{"formula": "SiHCl2 adsorbed on Si-terminated IrSi(011) (b < a < c) precovered with 10.2 F nm⁻²", "case": "in-plane cell area 1.57 nm²", "xc": "rev-vdW-DF2", "remark": "the surface itself rearranges; the layer rearranges into a lower form than its reference; the layer has a lower arrangement that the search missed; the search may have missed a lower arrangement of the layer; may include a further rebuilding of the surface", "shortest adsorbate-to-substrate Si–Ir bond distance [Å]": 2.36, "shortest adsorbate-to-substrate H–Ir bond distance [Å]": 1.64, "longest chlorine-silicon bond length in the adsorbate [Å]": 2.05, "d(Si–H) in the adsorbate [Å]": 1.84}
{"formula": "SiH4 adsorbed on Ir(211) precovered with 14.6 F per nm²", "case": "1.09 nm² cell", "xc": "rev-vdW-DF2", "remark": "the layer rearranges into a lower form than its reference; it may split as it lands", "shortest adsorbate-to-substrate Si–Ir bond distance [Å]": 2.73, "shortest adsorbate-to-substrate H–Ir bond distance [Å]": 1.65, "longest silicon-hydrogen bond length in the adsorbate [Å]": 1.72}